Calculated properties

r²SCAN run on FeIr4In3 (space group P4/mmm), +1.2% biaxial strain in the (001) plane finished: mean density of states in a window of roughly ±0.2 eV centred on EF = 0.351 states/eV per atom, electron spin polarization in an energy window around EF = -30.31 %, highest spin moment of any atom = 3.528 μB, orbital moment of the most magnetic element = 0.096 μB, strain energy = 1.723 meV atom⁻¹, direction-averaged in-plane stress σip (positive for tension) = 0.957 GPa